Computed values

r²SCAN+rVV10 run on Pb2Cu3O2(NO3)2(SeO3)2 (Cmc21) finished: mean on site force constant (Pb) = 102 N/m, mean on site force constant (Cu) = 232 N/m, mean on site force constant (N) = 900 N/m, mean on site force constant (Se) = 541 N/m, mean on site force constant (O) = 287 N/m
DFT (r2SCAN) run on TiO(SO4) (Pnma) finished: theoretical least direct gap = 2.60 eV